Within rVV10, neutral In on the Ga site (In_Ga) (next to 1 In and 3 Se) in Ga2 In2 Se1 Te3 (P3m1) (32-atom cell, chemical potentials of the pure elements) is found to have a defect formation energy of -0.1 eV. Within DFT-r2SCAN, Nb1 Pt8 Ta3 (Immm) is found to have a heat of formation of -0.8 eV per atom. A neutral F-site vacancy (V_F) in F1 Fe1 O3 Sr2 (I4mm) (28-atom simulation cell) was studied in r²SCAN+rVV10, where its total magnetic moment per cell equals 1 Bohr magnetons and its maximum local spin moment equals 3.795 Bohr magnetons. Within r²SCAN+D3(BJ), a neutral Rh vacancy (site 1 of 2) in Rh3Pt (I4/mmm) (32-atom cell) is found to have a density of electronic states g(E) within roughly 0.4 eV on either side of the Fermi level of 1.436 states/eV per atom. Within OFR2, neutral interstitial C (Cᵢ) in Au3 In1 (Pm3̄m) (32-atom host supercell, Au-rich regime) (remark: doubtful: it includes the strain energy of another functional's geometry) is found to have a defect formation energy of 3.3 eV. Within DFT-r2SCAN, a La-for-Sr substitution (La_Sr) in Ir4 Sr1 Y1 (F4̄3m) (1-in-4 replacement) is found to have a density of electronic states g(E) within roughly 0.4 eV on either side of the Fermi level of 0.724 states/eV per atom. Within DFT-PBEsol, Mo2 Ti3 (R3̄m) is found to have a density of electronic states g(E) within roughly 0.2 eV on either side of the Fermi level of 1.274 states/eV per atom, an isotropic shear modulus μ (Hill approximation) of 56.47 GPa, a Hill-averaged Young's modulus of 151.9 GPa, a c11 of 240.2 GPa, a c12 of 141.8 GPa and a c13 of 110.1 GPa. Within DFT-r2SCAN, a neutral Ta-site vacancy (V_Ta) in Ta3 W1 (R3̄m) (32-atom simulation cell) is found to have an average displacement of first-nearest-neighbor atoms away from the defect site of -0.111 Å and a max. displacement of host atoms of 0.142 Å.